Computed values

Osmium incorporated on the carbon sublattice in tungsten carbide (space group P-6m2, No. 187) was studied in RPBE on r2SCAN geometries (remark: not checked against measurements), where its solution energy (against bulk Os and diamond) equals 8.32 eV. Within HSE06 on r2SCAN geometries, interstitial Bi in amorphous La2O3 (q = -1, EF = Eg/2 above the VBM, average of the lowest-energy sites of all cells) (remark: not checked against measurements; a learned potential made the glass; the glass settled further in some cells; this method may prefer other sites) is found to have a solution energy (against a free Bi atom) of -1.24 eV. Within r2SCAN+rVV10 on rescaled r2SCAN geometries, the bound Cl–vacancy pair, with the vacancy on the N site, in tantalum nitride (space group P-6m2, No. 187) (Cl adjacent to 6 Ta and 8 N, including the cost of creating the N vacancy, relative to gas-phase Cl2 and pure nitrogen) (remark: not checked against measurements) is found to have a solution energy (without zero-point energy) of 5.67 eV and a solution energy (with zero-point energy from r2SCAN) of 5.73 eV. interstitial Au in amorphous Si3N4 (q = +2, EF = Eg/2 above the VBM, average of the lowest-energy sites of all cells) was studied in DD-PBE0 on r2SCAN geometries (remark: not checked against measurements; a learned potential made the glass; charge or spin leaves the guest in some cells; the guest binds to a flaw of the glass in some cells), where its solution energy (against a free Au atom) equals 1.13 eV. Within PBEsol on r2SCAN geometries, ruthenium incorporated on the silicon sublattice in titanium disilicide (space group Cmcm, No. 63) (most favorable crystallographically distinct site, rich conditions limited only by the pure elements or spontaneous vacancies, no other intermetallics or compounds included) (remark: not checked against measurements) is found to have a solution energy (Ti-rich, Ru from bulk Ru) of -0.80 eV and a solution energy (Si-rich, Ru from bulk Ru) of 0.21 eV. Within PBEsol on r2SCAN geometries, an extra Mo atom in amorphous Hf2Si2O5N2 (charge +2, Fermi level at mid-gap, mean over cells' lowest sites) (remark: not checked against measurements; a learned potential made the glass) is found to have a solution energy (against bulk Mo) of 2.49 eV and a solution energy (against a free Mo atom) of -4.62 eV. Fe on Al's site in Ru2Al3 (space group I4/mmm) (the lowest of the inequivalent sites) was studied in r2SCAN (remark: not checked against measurements), where its solution energy (against bulk Fe and bulk Al) equals 1.47 eV. Within PBEsol on r2SCAN geometries, iron incorporated on the gold sublattice in purple plague (space group Fm-3m, No. 225) (element-rich limits at μi = μi(pure element) or where a vacancy formation energy reaches zero, other compounds neglected) (remark: not checked against measurements) is found to have a solution energy (Au-rich, Fe from bulk Fe) of 1.33 eV and a solution energy (Al-rich, Fe from bulk Fe) of -0.02 eV.